Computed values

When MnTi$_{2}$ in Cmcm is calculated with r2SCAN, the mean Bader basin volume V$_{Bader}$ of Ti is 12.5 Å^3 and the mean Bader basin volume V$_{Bader}$ of Mn is 18.7 Å^3.
When Zn$_{4}$RuLa in Pmma is calculated with r2SCAN, the C$_{abs}$/V of a small sphere in water (400–700 nm) is 18 μm²/μm³ and the C$_{abs}$/V of a small sphere in water (700–1350 nm) is 5.7 μm²/μm³.
We ran r2SCAN on Ag2Nb4O11 in R3c and found that its formation energy relative to the convex hull is 5 meV atom⁻¹, its cohesive energy per atom is 6.11 eV/atom and its theoretical density is 6.12 g/cc.
When tetragonal AgInGeS4 in No. 82 is calculated with r2SCAN, the E$_{form}$ is -0.5 eV/atom.
We ran r²SCAN+rVV10 on ZrSeS in Pmn2$_{1}$ and found that its formation energy relative to the convex hull is 10 meV atom⁻¹, its cohesive energy per atom is 5.59 eV/atom and its theoretical density is 4.52 g/cc.
When PdZnO$_{3}$ in R$\bar{3}$ is calculated with r2SCAN, the bulk/shear modulus ratio is 3.61, the longitudinal wave speed c$_{L}$ is 6.05 km s⁻¹, the v$_{t}$ is 2.72 km s⁻¹, the mean sound velocity v$_{m}$ is 3.07 km s⁻¹, the Debye temperature is 416 K and the κ$_{min}$ is 1.3 W/m·K.
When Ga$_{6}$Au$_{3}$Y$_{2}$ in P$\bar{6}$2m is calculated with r2SCAN, the Y 4d PDOS per atom integrated over occupied states is 2.0, the band center ε_4d − E$_{F}$ of occupied Y states is -2.56 eV, the Au 5d PDOS per atom integrated over occupied states is 9.5, the band center ε_5d − E$_{F}$ of occupied Au states is -5.59 eV, the Ga 4s PDOS per atom integrated over occupied states is 1.1 and the band center ε_4s − E$_{F}$ of occupied Ga states is -6.66 eV.
When BaMg6Sn4 in P-6m2 is calculated with r2SCAN, the R at λ = 450 nm is 62 %, the R at λ = 550 nm is 60 %, the R at λ = 633 nm is 54 % and the R at λ = 650 nm is 53 %.